At the PET-OMat-S (machine-learned potential) level, HfV₄Mo [#65] shows a bulk modulus of 160 GPa.

At the PET-OMat-S (machine-learned potential) level, Mg2HgSe2Te [Cm] shows a bulk modulus of 40 GPa.